DFT results

Task: estimate the r2SCAN + spin-orbit coupling result for AuMn$_{2}$Ti$_{3}$ (space group P4/mmm).
Answer: MAE per unit volume -1.32 MJ/m³ and magnetic anisotropy ΔE -0.38 meV per magnetic atom

Task: estimate the DD-RSH-CAM result for vanadium replacing Ca in AgBiCa$_{2}$S$_{4}$ (space group Fmm2).
Answer: E(+/0) - E$_{VBM}$ 0.08 eV and E$_{CBM}$ - E(+/0) 1.34 eV